Formula  Space group  Method  Remark  Energy of mixing ΔE_mix (reference states: BaSrAl4O8 and BaSrGa4O8, both in space group P-31m) [meV atom⁻¹]
Al3BaGaO8Sr  P3  PBEsol+D3  doubtful: it includes the strain energy of another functional's geometry  1.179
Al2BaGa2O8Sr  P-3  r²SCAN+D4  doubtful: the cell and its end members may not have kept one structure  0.473
BaSrAlGa3O8  P3  rMS-RPBEl  doubtful: the cell and its end members may not have kept one structure  1.697